DFT results

Calculations on an O atom (of a hydroxyl; neighbours In at 2.15 Å (which has 6 O), In at 2.19 Å (6 O), In at 2.48 Å (6 O); H at 0.964 Å; 0.96 Å from the defect) at interstitial H (charge +1; as a hydroxyl; nearest metals In at 2.6 Å, Zn at 2.7 Å, In at 2.8 Å, Ga at 3.0 Å and In at 3.1 Å) in low-density amorphous InGaZnO4 (5.53 g/cm³) with HSE06 on r2SCAN geometries (remark: such values missed their lab check; a learned potential made the glass) yield a ¹⁷O QCC (C_Q) of -7.42 MHz and a η (EFG) of 0.38.
With LAK + Boltzmann transport with a constant relaxation time, we obtain for Ga2NiCa (Cmcm) (r2SCAN-relaxed structure, a < c < b) (remark: the same calculation in r2SCAN missed its lab check on Hall coefficients for a constant mean free path) an ordinary R_H (B ∥ a, B → 0, 295 K) of 0.017 ×10⁻¹⁰ m³/C, an ordinary low-field Hall coefficient R_H for B ∥ b at 295 K (negative for electrons) of 2.69 ×10⁻¹⁰ m³/C, a normal Hall coefficient at 295 K in a weak magnetic field parallel to c (negative for n-type conduction) of -0.320 ×10⁻¹⁰ m³/C and a direction-averaged ordinary low-field Hall coefficient R_H at 295 K (negative for electrons) of 0.795 ×10⁻¹⁰ m³/C.
Calculations on the boron–phosphorus complex (BSi–PSi) in β-Si3N4 (P6_3/m) (charge state 0) with DFT-r2SCAN yield a net atomic charge from Bader analysis for one N atom 3.0 Å from the center of the defect of -2.23 e, a mean Bader charge on 2 Si atoms at 3.2 Å from the defect centre of 3.08 e, a net atomic charge from Bader analysis for one Si atom 3.8 Å from the center of the defect of 3.08 e, a net atomic charge from Bader analysis for one Si atom 4.2 Å from the center of the defect of 3.08 e and a net atomic charge from Bader analysis for one Si atom 4.4 Å from the center of the defect of 3.08 e.
Calculations on the reaction SnH2* → Sn* + H2(g) (elimination from an adsorbed fragment; the group's H leaves with one of its own H atoms) bridging neighbouring atoms of two dimers in one row (Ge and Ge) on H-terminated Si(001)-(2×1) with one monolayer of Ge on top, bare only at the reaction site (surface supercell of 2.36 nm²) with RPBE//r2SCAN+rVV10 (remark: not checked against measurements) yield an activation barrier of 1.49 eV and an activation energy of the reverse reaction starting from the adsorbed products of 1.30 eV.
With DFT-r2SCAN, we obtain for the tetragonal (P42/nmc) phase of Hf0.5Zr0.5O2 doped with Ga on 6.25% of cation sites, with 1.56% of the O sites vacant for charge compensation (in-plane cell vectors of the polar phase's (111) plane scaled by -1% biaxial strain, own orientation of lowest energy, one special quasi-random Hf15Zr15Ga2O63 cell) (remark: not checked against measurements; the tetragonal cell is distorted, and is tetragonal only on average) a shortest pseudocubic lattice parameter of 5.071 Å, an intermediate edge length of the pseudocubic cell of 5.086 Å and a largest of the three pseudocubic cell lengths of 5.199 Å.
Calculations on a bilayer of WSSe (Se-W-S from the bottom) on MoSSe (Se-Mo-S from the bottom) with its upper layer shifted 5/6 of the cell's long diagonal from AbA AcA stacking (sites lettered from the bottom, anions in capitals, strained to a common lattice, AbA BaB is at 1/3) with r2SCAN+rVV10 (remark: not checked against measurements) yield a total energy minus that of the AbA BaB stacking sequence of 48.76 meV per unit cell, an interlayer distance between facing atomic planes of 3.539 Å and an electrostatic potential difference (vacuum above minus vacuum below) of -1369.6 mV.
Calculations on a Ta atom (bonded to 5 N) of intact adsorbed Ta(NMe2)5 on clean Si(100)-p(2×2) surface with asymmetric dimers (adsorbate coverage of 0.85 per nm²) with r2SCAN+rVV10 (remark: partly dissociated, with a bond stretched by over 18%; at best metastable, as a reacted form is lower) yield a shortest Ta–N bond length of 1.93 Å, a largest bond length d(Ta–N) of 2.47 Å and a z coordinate relative to the highest non-hydrogen atom of the slab without adsorbate of 2.8 Å.
Calculations on HF/InP(110) (0.7 molecules nm⁻² adsorbed on the clean surface) (cell area 1.47 nm²) with r2SCAN+rVV10 (remark: this method missed its lab check on level shifts) yield a VBM of the upper half of the slab vs. vacuum of -5.68 eV and an E_LUMO − E_vac for the upper half of the slab of -4.21 eV.
With DFT-HSE06, we obtain for an H interstitial near the Al2O3/GaN(0001) interface (3.7 Å into the amorphous Al2O3 from interface 1, the Ga face, (0001), of GaN against Al2O3, bonded to 1 O at charge +1, bonded to 1 Al at charge -1, Fermi level at the VBM of GaN, against H2 molecules) (remark: one site in one model; its depth differs with its charge; not checked against measurements) a defect formation energy E_f for q = +1 of -2.19 eV.
Calculations on the gas-phase addition WO2Cl2 + N2H4 → WO(NH2NH)(OH)Cl2 with ωB97M-V//ωB97X-D3(BJ) (remark: not checked against measurements) yield a Δ‡H at 298 K (singlet PES, referenced to separated reactants) of 37.2 kJ mol⁻¹.
With r2SCAN+rVV10, we obtain for a slab model of the orthorhombic Pca21 HfO2 (001) surface (free-standing, 6 cation layers) (polar axis c, with 2 × (O added as a peroxide) on each face per 26 Å² cell, faces named by its polarization as cut) (remark: not checked against measurements; the film left that phase as it relaxed, and what it became depends on the search) an average bond length of 3-fold coordinated O at the positive polar surface of 2.04 Å, a mean net Bader charge of O coordinated to 3 metal atoms at the positive polar face of -1.27 e, an average bond length of 4-fold coordinated O at the positive polar surface of 2.23 Å, a mean net Bader charge of O coordinated to 4 metal atoms at the positive polar face of -1.36 e, a mean bond length of peroxide O bound to 1 cation (at the polarization's positive face) of 2.01 Å and a mean Bader charge of peroxide O bound to 1 cation (at the polarization's positive face) of -0.52 e.
With PBE0-D3(BJ) on r2SCAN+rVV10 geometries, we obtain for one Ar atom in Ta2O5 with an amorphous structure (energetically preferred site in one glass model, centered 2.35 Å from the nearest atom of the unperturbed network, closest approach Ar–O at 2.63 Å) (remark: not checked against measurements; a learned potential made the glass) an incorporation energy E_inc (free-gas reference, negative means bound) of 0.71 eV.